Computed values

LDA run on Cs2YbCl4 in I4/mmm, tetragonal, under biaxial strain of +0.75% in the (001) plane (remark: without LO-TO splitting) finished: highest-frequency Γ mode without LO–TO splitting = 264 cm-1
LDA run on TiTa2V3C3 in P3m1, trigonal finished: formation enthalpy = -0.54 eV per atom
HSE06 run on GaAl3As2Sb2 in P3m1, trigonal, shear strain of +1.12% between the [0001] and [11-20] directions finished: calculated minimum direct energy gap = 0.418 eV, elastic strain energy = 0.313 meV atom⁻¹, shear stress component = 0.344 GPa
r2SCAN run on Ge3Sb4 in Fd-3m, cubic finished: average DOS within approximately ±0.4 eV of the Fermi level = 0.660 states/eV per atom
r2SCAN run on Ca2H3Cl in P-3m1, trigonal finished: static dielectric constant ε_0 = 13.0
MACE-MPA-0 (machine-learned potential) run on CrAu5 in Cmmm, orthorhombic, under biaxial strain of -1.5% in the (001) plane finished: average volume per atom = 17.6 Å³ per atom
HISS run on BaCaBeSb2 in Cmc21, +0.8% biaxial strain in the (100) plane finished: calculated minimum direct energy gap = 1.079 eV, elastic strain energy = 0.876 meV atom⁻¹, mean biaxial stress (tension positive) = 0.580 GPa
r2SCAN run on HfIrGa5 in P4/mmm, tetragonal finished: ρ_ph(300 K) in the ab plane = 24.32 micro-ohm cm, c-axis ρ_e-ph at 300 K = 59.60 micro-ohm cm, dimensionless electron–phonon coupling λ_el-ph = 0.835, electronic MFP λ_e (T = 300 K) = 4.387 nm